First-principles data

Task: estimate the rev-vdW-DF2 result for the band of the symmetric N-C stretch of CH3 bonded to N (mixed with the rock of CH3 bonded to N; Si-N stretch of N bonded to two C and Si; the higher in wavenumber of 2 such; one mode per cell) at the reacting site after the step Hf-O-H* + SiH(NMe2)3 → Hf-O-SiH(NMe2)2* + HNMe2 (earlier: HfCl4 binds at O-H and loses Cl as HCl, then H2O replaces the grafted group's Cl with OH, releasing HCl (three times)) on α-cristobalite SiO2(101) with 4.9 single silanols per nm² (1.6 nm² cell) (remark: not checked against measurements; the product may have lower forms).
Answer: infrared intensity (per cell, field normal to the surface) 25 km/mol

Task: estimate the r²SCAN+rVV10 result for the band of the As-H stretch of AsH2 bonded to Ge (2 modes per cell) at the reacting site after the step AsH3(g) → AsH2* + H* (at the two atoms of one dimer (bare Ge and bare Ge)) on clean Si(001)-2×1, with its top two layers of Ge (2.4 nm² cell) (remark: not checked against measurements; the product may have lower forms).
Answer: infrared intensity (per cell, field normal to the surface) 4.0 km/mol